Simulation summary

Cu2HgPbSSe3 [Cm]
functional: DFT (LDA)
density of states within about 0.2 eV of the Fermi energy: 0.287 states/eV per atom

geikielite (MgO3Ti) [#148]
functional: PET-OMat-S (machine-learned potential)
average lattice thermal conductivity at 300 K: 9.133 W/mK
lattice thermal conductivity perpendicular to the c axis at 300 K: 9.453 W/mK
c-axis lattice thermal conductivity at 300 K: 8.493 W/mK
κ_l,avg (300 K, no isotope scattering): 9.214 W/mK
experiment: thermal conductivity 6.7 W/(m K) (ceramic, 298 K, 1.7% porosity), thermal conductivity 7.53 W/(m K) (commercial dielectric ceramic grade)

CNbOZr [#123], in the ZrNbCN lattice
functional: DFT (r2SCAN)
ab-plane ρ × λ: 6.103 10⁻¹⁶ Ω m²
out-of-plane (c-axis) ρλ product: 13.68 10⁻¹⁶ Ω m²

C4CuGaN4 [#215], [111] axis strained uniaxially by -0.75%
functional: DFT (r2SCAN)
remark: without LO-TO splitting
top zone-centre optical mode: 2285 cm⁻¹

AgLaNaY [#99]
functional: DFT (PBEsol)
elastic constant C33: 27.73 GPa
elastic constant C44: 20.55 GPa
free-carrier plasma energy averaged over all directions: 2.832 eV
unscreened plasma energy in the basal plane: 3.030 eV
c-axis unscreened plasma energy: 2.387 eV
bulk resistivity × MFP, directional mean: 18.28 10⁻¹⁶ Ω m²

RuCuGa2 [P4/mmm]
functional: DFT (PBEsol)
heat of formation: -0.21 eV per atom

BInNP [#156], at p = 5 GPa
functional: PBEsol0
calculated energy gap: 1.50 eV

BiHgOS [#5]
functional: hybrid DFT (HSE06)
calculated direct gap E_g,dir: 2.527 eV

Rb2NaLiZn2O4 [Cm]
functional: DFT (r2SCAN)
volumetric mass density: 4.354 g/cm³
average nearest-neighbor distance: 2.157 Å
length of lattice vector a: 12.06 Å
lattice parameter b: 3.438 Å
c-axis lattice parameter: 8.642 Å
∠(a, c) of the conventional cell: 122.6 °

Cu2SSe3SiZn [#8]
functional: DFT (r2SCAN)
lowest optical phonon frequency at Γ (imaginary shown as negative): 68.46 cm⁻¹

Hg5Se5SnTe [#156]
functional: optB88-vdW
calculated energy gap: 0.00 eV

Al3CuFe2 [#123], [110] axis strained uniaxially by -1.5%
functional: PET-OMat-S (machine-learned potential)
remark: without LO-TO splitting
top zone-centre optical mode: 348 cm⁻¹

AgTa [#123]
functional: AM05
density of states within about 0.2 eV of the Fermi energy: 0.911 states/eV per atom
average Fermi velocity: 5.576 10⁵ m/s

CsInS2 [#166]
functional: MACE-MPA-0 (machine-learned potential)
heat of formation: -0.85 eV per atom

RuW3 [#221]
functional: HISS
density of states within about 0.2 eV of the Fermi energy: 0.778 states/eV per atom
average Fermi velocity: 6.306 10⁵ m/s

In2LaO6Y [#31]
functional: hybrid DFT (HSE06)
orientationally averaged effective hole mass (harmonic average): 1.022 m_0
ΔE_mix vs. Pnma LaInO3 and Pnma YInO3: 4.422 meV atom⁻¹

ScHf5 [P-62m]
functional: M06-SX
calculated energy gap: 0.00 eV

calcium ferrite-type In2O4Sr, [001] axis strained uniaxially by +1.2%
functional: DFT (PBEsol)
calculated energy gap: 1.94 eV
experiment: unstrained In2O4Sr (tunnel structure, Pnma): band gap 3.6 eV

NiO2 [P63mc], -1.5% biaxial strain in the (0001) plane
functional: vdW-DF-cx
remark: doubtful: it relaxed to a cell whose proportions differ from the given one's by over 8%
volume: 9.4 A^3/atom

K2RbSc3Se6 [#8]
functional: DFT (r2SCAN)
heat of formation: -1.86 eV per atom

Br4CaGe [#12]
functional: DFT (LDA)
volume: 28.6 A^3/atom

Pb2S3Sr [#164]
functional: hybrid DFT (HSE06)
calculated energy gap: 1.79 eV

RbNa2CuS2 [I4/mmm]
functional: DFT (PBEsol)
average electronic part of the relative permittivity: 3.692
static refractive index n(0) averaged over directions: 1.921
optical anisotropy Δn (n_e − n_o): 0.207

CuLa [#166], in the SrCu lattice
functional: MS1
remark: doubtful
average Fermi velocity: 2.689 10⁵ m/s

Al2S2Te [#109]
functional: MS1
volume: 26.3 A^3/atom

IrPrPt [#74], [100] axis strained uniaxially by -3%
functional: DFT (PBEsol)
length of lattice vector a: 5.159 Å
lattice parameter b: 5.414 Å
average nearest-neighbor distance: 2.778 Å
largest Ir–ligand distance in the first coordination shell: 2.707 Å

CO2 [#5], (001) plane strained biaxially by -3%
functional: DFT (r2SCAN)
energy difference ΔE with respect to the unstrained lattice: 16.20 meV atom⁻¹
⟨σ_∥⟩ (tension positive): -9.727 GPa

AgInNi2 [#194], in the MgNi2In lattice
functional: r2SCAN+rVV10
remark: doubtful: the average over energy may be far from the value at the Fermi level itself, and can even change the other way
density of states within about 0.2 eV of the Fermi energy: 0.612 states/eV per atom

BiBr6CsNa2 [#146], +2.4% biaxial (0001) strain at constant perpendicular cell length
functional: DFT (r2SCAN)
static dielectric constant ε_0: 8.9

GaGe2Sb [#122]
functional: MACE-MPA-0 (machine-learned potential)
volume: 26.7 A^3/atom

Cd4SbAsI2 [I-4]
functional: DFT (PBEsol)
remark: without LO-TO splitting
top zone-centre optical mode: 231 cm⁻¹

Cd3Hg5S6Se2 [#156]
functional: PET-OMat-S (machine-learned potential)
remark: without LO-TO splitting
top zone-centre optical mode: 271 cm⁻¹